BiCsInSb in Cmme by r2SCAN+rVV10 -> formation energy -0.38 eV per atom
BaNaO₆W₂ in P4/mmm by r2SCAN -> volume 12.5 Å³ per atom
TiNiZn2 in Fm-3m by r2SCAN -> volume 13.1 Å³ per atom
FeN₂V in P6₃/mmc by r2SCAN -> magnetic moment 1.00 μB per atom